crystal & symmetry & system & method & remark & result & experimental value \\
\hline
MoVTa4 & No. 123 & - & hybrid DFT (HSE06) & - & N(E) within ~0.2 eV of E_F 0.950 states/eV per atom & - \\
cadmium monoxide & No. 140 & - & hybrid DFT (HSE06) & - & a 7.628 Å; cell parameter along the c axis 4.719 Å; D_calc 6.213 g/cm^3; mean nearest-neighbour distance 2.186 Å; shortest interatomic distance d_min 2.186 Å & CdO (rock-salt, Fm-3m): density 8.15 g/cm³ \\
Ti3SiO & No. 63 & - & SevenNet-l3i5 (machine-learned potential) & - & volume per atom 13.1 Å^3/atom & - \\
LaYO3 & P-6m2 & neutral Y-on-La antisite, 45-atom cell, from the pure elements & WC & doubtful: it includes the strain energy of another functional's geometry & formation enthalpy -0.34 eV & - \\
Ga2InBNP3 & No. 1 & - & TPSS & - & electron band mass 0.25 m0 & - \\
Zr2N(001) surface & No. 141 & 9.5 Å thick film & r2SCAN+SOC & - & γ_surf 1.82 J m⁻² & - \\
ZrHfSbAs & No. 186 & titanium dopant on a zirconium site, substitution level 1/8 & DFT (LDA) & doubtful: it includes the strain energy of another functional's geometry & substitutional energy 0.66 eV & - \\
Zr5HfN5 & No. 2 & tin dopant on a zirconium site (site 3 of 3), substitution level 1/15 & hybrid DFT (HSE06) & - & substitutional energy 5.68 eV & - \\
RhBa3C3N3 & No. 176 & aluminum dopant on a carbon site, substitution level 1/12 & PET-OMat-S (machine-learned potential) & - & substitutional energy 1.52 eV & - \\
MgCd4Hg3S8 & P3m1 & - & DFT (r2SCAN) & - & a 4.159 Å; cell parameter along the c axis 27.03 Å & - \\
PtHfSe3Te & No. 12 & nanosheet, 2L & r2SCAN+D3(BJ) & - & workfunction 4.77 eV & - \\
Zr6Hf18N11F & No. 8 & - & r2SCAN-L & - & N(E) within ~0.4 eV of E_F 0.612 states/eV per atom & - \\